DFT results

Q: What does PBE+U give for EuPr2S4 (I-42d)?
A: The heat of formation is -2.37 eV/atom.

Q: What does SevenNet-l3i5 (machine-learned potential) give for Li2Nb2O3Se3 (R3, No. 146)?
A: The heat of formation is -1.46 eV/atom.

Task: estimate the PBEsol+D3(BJ) result for CdHgI4 (P-4m2).
Answer: heat of formation -0.78 eV/atom

Q: What does PW91 give for MgGeN2 (P3m1)?
A: The heat of formation is -0.50 eV/atom.